crystal  symmetry  case  functional  remark  result
Be4Te3Se  P-4m2  -  HSE06  -  calculated direct band gap 2.63 eV
Ca6Pd5RhF24  P-1  -  HSE06  -  calculated direct band gap 2.67 eV; crystallographic density Dx 4.39 g/cc; energy relative to the most stable decomposition products 38 meV/atom
tetragonal Sr4ScO5  I4/m  -  r2SCAN  -  crystallographic density Dx 4.32 g/cc; energy relative to the most stable decomposition products 52 meV/atom; E_coh per atom 5.55 eV atom⁻¹; density of states at the Fermi level 0.08 per eV per atom
orthorhombic Fe3Zn3As4  Pmmn  -  r2SCAN+rVV10  -  mean atomic volume 19 Å³ per atom
triclinic AlMo4N8  P-1  spin-restricted  r2SCAN  -  calculated direct band gap 0.41 eV
trigonal SnAsTe  P-3m1  -  r2SCAN+rVV10  -  magnetic moment per atom 0.0 Bohr magnetons per atom
orthorhombic PbAuInO5  Pna21  -  r2SCAN+rVV10  -  formation energy -1.0 eV atom⁻¹
trigonal CaMn2Co5  P-3m1  -  r2SCAN  the magnetic order is undecided  magnetic moment per atom 0.0 Bohr magnetons per atom